DFT results

transition state for the gas-phase ligand-exchange reaction WOF4 + BCl3 → WOClF3 + BCl2F, singlet path, step 2 of 2 / ωB97X-D3(BJ) / d(W–F) for the bond broken by the reaction 2.30 Å / Mayer bond order (MBO) of the W–F bond cleaved during the reaction 0.21 / d(B–Cl) for the bond broken by the reaction 2.54 Å / Mayer bond order (MBO) of the B–Cl bond cleaved during the reaction 0.26 / W-Cl bond distance (bond that forms during the reaction) 2.43 Å / W-Cl MBO (bond formed on reaction) 0.79